Simulation summary

DFT (PBEsol) gives S substituting for N (site 2 of 3) in Zr6CN5 (space group P-3m1) (20% S) a DOS within ~0.4 eV of EF of 0.350 states/eV per atom.

r2SCAN meta-GGA gives LiCaP(10-10) surface (space group P-62m) (film thickness 18.0 Å) a conduction band minimum below the vacuum level of 1.64 eV.